crystal & functional & remark & Arrhenius activation energy for diffusion along [001], including any point-defect formation term [eV] & Arrhenius activation energy for diffusion along [1$\bar{2}$0], including any point-defect formation term [eV] & activation energy in the easiest direction minus the bulk value [eV] & lowest grain-boundary diffusion activation energy relative to bulk, including the segregation energy [eV] \\
\hline
Pd diffusion along the Σ5(210)[001] STGB in fcc Ir & RPBE & the same calculation in r2SCAN missed its lab check & 2.89 & 3.04 & -1.02 & -1.59 \\